DFT results

r²SCAN run on ordered Hf₀.₈₇₅Zr₀.₁₂₅O₂(101) slab (No. 119) (remark: about 0.6 eV more on a face of like energy) finished: depth of the conduction band minimum below the vacuum level in semilocal DFT = 2.48 eV, ionization energy (IE) calculated with a semilocal XC functional = 7.58 eV
r²SCAN+rVV10 run on BiInS(100) slab (No. 12) finished: depth of the conduction band minimum below the vacuum level in semilocal DFT = 4.27 eV, ionization energy (IE) calculated with a semilocal XC functional = 4.83 eV
r²SCAN+U+rVV10 run on double perovskite Ba₂NiWO₆(111) slab (remark: about 1.5 eV more on a face of like energy) finished: depth of the conduction band minimum below the vacuum level in semilocal DFT = 1.29 eV, ionization energy (IE) calculated with a semilocal XC functional = 4.92 eV
r²SCAN+rVV10 run on CaSc₂O₄(001) slab (No. 62) finished: depth of the conduction band minimum below the vacuum level in semilocal DFT = 2.15 eV, ionization energy (IE) calculated with a semilocal XC functional = 6.16 eV
r²SCAN+rVV10 run on thortveitite-type In₂Si₂O₇(110) slab finished: depth of the conduction band minimum below the vacuum level in semilocal DFT = 4.23 eV, ionization energy (IE) calculated with a semilocal XC functional = 7.86 eV
r²SCAN+rVV10 run on PbZrO₄(001) slab (No. 88) (remark: about 0.8 eV less on a face of like energy) finished: depth of the conduction band minimum below the vacuum level in semilocal DFT = 5.40 eV, ionization energy (IE) calculated with a semilocal XC functional = 7.45 eV
r²SCAN+rVV10 run on CdSiP₂ chalcopyrite(110) slab finished: depth of the conduction band minimum below the vacuum level in semilocal DFT = 4.05 eV, ionization energy (IE) calculated with a semilocal XC functional = 5.58 eV
r²SCAN+rVV10 run on Na₂ZnBr₄(100) slab (No. 62) finished: depth of the conduction band minimum below the vacuum level in semilocal DFT = 3.20 eV, ionization energy (IE) calculated with a semilocal XC functional = 7.64 eV
r²SCAN run on BeAlH5 (P21), (101) surface finished: depth of the conduction band minimum below the vacuum level in semilocal DFT = 3.08 eV, ionization energy (IE) calculated with a semilocal XC functional = 7.33 eV
r²SCAN+rVV10 run on Mg₂ZnSeS₂(110) slab (No. 36) finished: depth of the conduction band minimum below the vacuum level in semilocal DFT = 3.26 eV, ionization energy (IE) calculated with a semilocal XC functional = 6.64 eV
r²SCAN+rVV10 run on HgIn₂Se₂(0001) slab (No. 166) finished: depth of the conduction band minimum below the vacuum level in semilocal DFT = 4.70 eV, ionization energy (IE) calculated with a semilocal XC functional = 5.45 eV
r²SCAN+rVV10 run on BaCa₂Cl₆(10-11) slab (No. 162) finished: depth of the conduction band minimum below the vacuum level in semilocal DFT = 1.71 eV, ionization energy (IE) calculated with a semilocal XC functional = 7.96 eV
r²SCAN run on Bi₂WO₆(110) slab (No. 41) (remark: a learned potential puts a cut that couldn't be used 0.12 J/m² lower) finished: depth of the conduction band minimum below the vacuum level in semilocal DFT = 3.47 eV, ionization energy (IE) calculated with a semilocal XC functional = 6.21 eV
r²SCAN run on ScAlN2 (Pna21), (100) surface finished: depth of the conduction band minimum below the vacuum level in semilocal DFT = 1.32 eV, ionization energy (IE) calculated with a semilocal XC functional = 4.74 eV
r²SCAN+rVV10 run on CuHg₂AlTe₄(010) slab (No. 31) finished: depth of the conduction band minimum below the vacuum level in semilocal DFT = 4.39 eV, ionization energy (IE) calculated with a semilocal XC functional = 4.91 eV
r²SCAN+rVV10 run on NdOSe (Cmce), (100) surface (remark: about 0.9 eV less on a face of like energy; 4f levels left out) finished: depth of the conduction band minimum below the vacuum level in semilocal DFT = 4.05 eV, ionization energy (IE) calculated with a semilocal XC functional = 4.79 eV
r²SCAN run on Dy₃BiO₃(31-2) slab (No. 12) (remark: 4f levels left out) finished: depth of the conduction band minimum below the vacuum level in semilocal DFT = 2.89 eV, ionization energy (IE) calculated with a semilocal XC functional = 3.34 eV
r²SCAN+rVV10 run on CdBe4Te5 (I-4m2), (1110) surface finished: depth of the conduction band minimum below the vacuum level in semilocal DFT = 3.16 eV, ionization energy (IE) calculated with a semilocal XC functional = 5.11 eV
r²SCAN+rVV10 run on Na2Mg(CO3)2 (R-3), (0001) surface finished: depth of the conduction band minimum below the vacuum level in semilocal DFT = -0.13 eV, ionization energy (IE) calculated with a semilocal XC functional = 5.14 eV
r²SCAN+rVV10 run on BiNbO₄(101) slab (No. 88) finished: depth of the conduction band minimum below the vacuum level in semilocal DFT = 2.69 eV, ionization energy (IE) calculated with a semilocal XC functional = 5.85 eV
r²SCAN+rVV10 run on Cd₄OS₃(110) slab (No. 31) (remark: about 0.4 eV less on a face of like energy) finished: depth of the conduction band minimum below the vacuum level in semilocal DFT = 5.28 eV, ionization energy (IE) calculated with a semilocal XC functional = 6.43 eV
r²SCAN+rVV10 run on BaSr₃Ti₄O₁₂(001) slab (No. 123) (remark: from the mean of two faces 3.5 eV apart; the crystal distorts in a learned potential) finished: depth of the conduction band minimum below the vacuum level in semilocal DFT = 2.58 eV, ionization energy (IE) calculated with a semilocal XC functional = 4.81 eV
r²SCAN+rVV10 run on CdGaSbTe(01-18) slab (No. 160) finished: depth of the conduction band minimum below the vacuum level in semilocal DFT = 4.67 eV, ionization energy (IE) calculated with a semilocal XC functional = 5.00 eV
r²SCAN+rVV10 run on In₂O₃(110) slab (No. 62) (remark: about 0.6 eV more on a face of like energy; the crystal distorts in a learned potential) finished: depth of the conduction band minimum below the vacuum level in semilocal DFT = 5.57 eV, ionization energy (IE) calculated with a semilocal XC functional = 6.48 eV; vs experiment: In2O3 (Ia-3): electron affinity = 4.45 eV, ionisation energy = 8.15 eV